{"formula": "β-SnB4O7", "xc": "hybrid DFT (HSE06)", "calculated minimum direct band gap [eV]": 5.42, "D_calc [g/cm³]": 4.45, "signed distance to the hull of all other phases (positive above) [meV per atom]": 10, "observed": "density 4.44 g/cm³ (β, calculated from X-ray cell)"}
{"formula": "AgMg2AlS4 (silver magnesium aluminum sulfide)", "sg": "I-42m", "xc": "BSE on r²SCAN", "S K-edge linear dichroism [Mb]": 0.06, "BSE depth of the lowest-energy S K-edge XAS peak below the CBM [eV]": -0.6}
{"formula": "beta-MoB", "sg": "Cmcm", "xc": "DFT (r2SCAN)", "transport spin polarisation Pt (negative for minority spin) [%]": 0.00, "min. plasma freq. over all directions [eV]": 6.10, "ħω_p (largest principal component) [eV]": 7.65, "ρλ figure of merit [10⁻¹⁶ Ω m²]": 7.3, "product of bulk resistivity and mean free path along the most favourable axis [10⁻¹⁶ Ω m²]": 5.7, "resistivity times electron mean free path along the axis where the product is largest [10⁻¹⁶ Ω m²]": 9.3}
{"formula": "orpiment (As2S3)", "xc": "a photodiode's simulation (drift-diffusion, with HSE06's gap and AMSET on r²SCAN's bands)", "remark": "for evenly absorbed light, since the calculation absorbs none", "photodetector bandwidth [GHz]": 1.20, "J_sat [A/cm²]": 234.4}
{"formula": "Sn8Te7Se", "sg": "R3m", "xc": "r²SCAN+rVV10", "formation enthalpy [eV per atom]": -0.3}
{"formula": "MgCrF6", "sg": "R-3", "xc": "r²SCAN+U", "bulk modulus K [GPa]": 28}
{"formula": "Sr2DyTaO6 (strontium dysprosium tantalum oxide)", "sg": "P2_1/c", "case": "gap: HSE06, wavelength: 470, thickness: 500", "xc": "an independent-particle absorption spectrum (r²SCAN, shifted to HSE06's gap)", "remark": "4f levels left out", "calculated optical absorption edge minus bandgap [eV]": 0.17, "refractive index at 470 nm": 2.02, "Δn at 470 nm": 0.011}
{"formula": "SrCu3Si2 (strontium copper silicide)", "sg": "P6/mmm", "case": "(20-21) facet", "xc": "DFT (r2SCAN)", "E_surf [J/m²]": 0.8}